First-principles data

At the MGGAC level, TiSnBr₆ (space group Fm-3m) shows a strong-absorption edge at α = 10 × 10⁴ cm⁻¹ of 2.178 eV, a reflectivity at 589 nm of 28.60 %, a 589 nm refractive index of 3.269, a 589 nm extinction coefficient of 0.300, a 193 nm refractive index of 1.030 and a 193 nm extinction coefficient of 0.486.
At the PBEsol level, potassium niobium oxide (space group Pm-3m) ([001] axis strained uniaxially by -1%) (remark: doubtful: two programs disagree under PBEsol) shows a 193 nm extinction coefficient of 0.413.
At the PET-OMat-S (machine-learned potential) level, Fe₃B₂ (space group P4/mbm) shows an elastic constant C44 of 167.7 GPa, a Voigt-Reuss-Hill Poisson ratio ν_VRH of 0.277, a vL (polycrystal) of 7.174 km s⁻¹, an aggregate shear-wave velocity VS of 3.984 km s⁻¹ and a Debye temperature ΘD from the average sound velocity of 643.3 K.
According to HSE06, Au₃AgPd₂₀ (space group I4/mmm) (remark: doubtful: the differences between the cells may be largely numerical noise or rounding) has a density of states within about 0.4 eV of the Fermi energy of 0.966 states/eV per atom.
At the r²SCAN level, PbCoRuO₆ (space group P312) (-2.25% axial strain along [0001] at fixed cross-section) shows a calculated E_gap of 0.00 eV.
At the PBEsol level, SnThSe₃ (space group P2₁/m) (remark: without LO-TO splitting) shows a maximum zone-center phonon frequency (no LO-TO splitting) of 191 1/cm.
At the HISS level, AlNb₂TiC₂ (space group P6₃/mmc) shows an elastic constant C33 of 378.7 GPa, an elastic constant C44 of 169.6 GPa, a Voigt-Reuss-Hill Poisson ratio ν_VRH of 0.214, a vL (polycrystal) of 8.374 km s⁻¹, an aggregate shear-wave velocity VS of 5.049 km s⁻¹ and a Debye temperature ΘD from the average sound velocity of 711.3 K.
According to r²SCAN, ordered Na₂CuI₂.₅Cl₀.₅ (space group C2/m) has a formation energy of -1.14 eV atom⁻¹.
At the PBEsol level, Ti₃Sc₂N₄ (space group P-3m1) ((0001) in-plane biaxial strain of +1%) shows a density of states within about 0.2 eV of the Fermi energy of 0.467 states/eV per atom, a strain energy of 3.081 meV per atom and a mean biaxial stress (tension positive) of 4.743 GPa.
At the PBEsol level, KCs₂HS₂O₈ (space group C2/m) shows a Debye temperature ΘD from the average sound velocity of 209.9 K.
According to LDA, InYb (space group Pm-3m) has a density of states within about 0.2 eV of the Fermi energy of 1.419 states/eV per atom and an average electron speed at the Fermi level of 2.825 10⁵ m/s.
Experimentally, SnS2 (P-3m1) has a refractive index of 2.85 (at 589 nm, middle principal value). At the rev-vdW-DF2 level, tin(IV) sulfide (space group P-6m2) shows a reflectivity at 589 nm of 28.42 %, a 589 nm refractive index of 2.927, a 193 nm refractive index of 1.546 and a 193 nm extinction coefficient of 2.820.
At the LDA level, Ir₂CoMoTi₂Si₃ (space group Amm2) (remark: doubtful: it includes the strain energy of another functional's geometry) shows a formation energy of -0.81 eV atom⁻¹.
At the LDA level, VMgS₂ (space group C2/m) shows a calculated E_gap of 0.00 eV.
According to HSE06+D3(BJ), VSn3Se8 (space group P-3m1) has a calculated E_gap of 0.00 eV.
At the r²SCAN level, SnIrFeMo (space group R3m) shows a net magnetic moment μ of 0.00 μ_B/atom.
At the PBEsol level, CdSnMg₂Te₄ (space group C2/m) shows a formation energy of -0.54 eV atom⁻¹.
According to PBEsol, Cu₁₅Co (space group P-6m2) (remark: without LO-TO splitting) has a maximum zone-center phonon frequency (no LO-TO splitting) of 267 1/cm.
According to MS1, InAuPd₂ (space group P4/mmm) has a density of states within about 0.2 eV of the Fermi energy of 0.172 states/eV per atom and an average electron speed at the Fermi level of 6.496 10⁵ m/s.
According to PET-OMat-S (machine-learned potential), HfCo5 (space group F-43m) (remark: without LO-TO splitting) has a maximum zone-center phonon frequency (no LO-TO splitting) of 352 1/cm.
According to PBEsol, ZnHf₂C (space group P6₃/mmc) has a mean atomic volume of 15.9 Å3/atom.
At the r²SCAN level, trilithium bismuthide (space group P6₃/mmc) shows a mean atomic volume of 20.8 Å3/atom.
At the GW (G0W0@HSE06) level, AuCdF₅ (space group P-1) ((001)-plane biaxial strain: -2.25%, cell clamped out of plane) shows a calculated Eg (direct) of 7.097 eV.
At the r2SCAN+rVV10 level, Mn₂GeBr₆ (space group P-31m) (P-31m ordered phase, 33% dissimilar pairs) shows a largest atomic spin magnetic moment of 4.525 μ_B and an energy relative to the P-31m ordering with 67% unlike pairs of 2.048 meV per atom.